crystal & case & method & remark & initial-state chemical shift of the Zn 1s binding energy from its mean in the defect-free film [eV] & initial-state ΔBE(Zn 1s) vs. the same atom without the defect [eV] \\
\hline
InGaZnO₄ quenched into the amorphous state at 3 K ps⁻¹ & Zn atom (bonded to 4 O; 3.83 Å from the defect) at interstitial H (charge +1; as a hydroxyl; nearest metals Zn at 2.4 Å, Zn at 2.5 Å, In at 2.6 Å, Ga at 2.9 Å and In at 3.0 Å) & r²SCAN & not checked against measurements; a learned potential made the glass; includes a lasting rearrangement of the glass; without the cell's charged background, about 0.2 eV higher per unit of positive charge; with the core hole its sign may differ & 0.13 & 0.00 \\